Computed values

HISS+SOC gives the (100) face of CuGaPt2 (space group I4/mmm) (6.0 Å film) (remark: doubtful: it includes the strain energy of another functional's geometry) a surface energy of 1.84 J/m².